DFT results

[RPBE on r2SCAN+rVV10 geometries] short-circuited thin-film capacitor of (001)-oriented P4mm BaTiO3 contacted by the SrO planes of two SrRuO3(001) electrodes, 17 cation planes thick, ending in TiO2, cubic perovskite SrRuO3 strained to fit the film, abrupt single-domain model, with Hf in place of all the outermost cations at its top interface, at the top electrode (remark: the same calculation in r2SCAN+rVV10 missed its lab check; a band edge may be pinned at the Fermi level; includes any change in the interface's bonding): switching-induced shift of the electron injection barrier (P away from minus toward the electrode) = 0.60 eV
[B3LYP-D4/C-PCM] transition state in the aqueous cleavage of the Si-Cl bond of Si(OH)3-Cl by water (helped by HF), 3 further explicit waters, etchant at 1 mol/L, direct path with no adduct; at this point: Si-O forms, Si-Cl breaks and 2 H transfers: r(Si–Cl_leaving) = 2.140 Å, imaginary-mode frequency ν_i (magnitude) = 188 1/cm, forming Si–O bond distance = 2.318 Å, forming bond–leaving group bond angle = 177 deg